Computed values

crystal; system; functional; remark; trap energy E_T − E_V for the +2/0 transition, with respect to the a-In₃GaZn₂O₈ valence band [eV]
near-interfacial V_O in an amorphous HfO₂/In₃GaZn₂O₈ bilayer, both layers amorphous; distance from interface 1 into the amorphous HfO₂: 2.0 Å; HISS; "one site in one model; one charge is only metastable; a lower structure may be missing; the same calculation in HSE06 missed its lab check"; 4.24